Computed values

formula, symmetry, system, functional, result
ordered Hf₀.₂₅Zr₀.₇₅S₂, "P4̄3m, no. 215", -, r2SCAN, calculated smallest direct gap 1.280 eV
CaSn3Se2S2, P4/mmm, -1% biaxial strain in the (001) plane, PET-OMAD-S (machine-learned potential), strain energy 2.255 meV atom⁻¹; average in-plane stress (σxx + σyy)/2 (tensile > 0) -1.509 GPa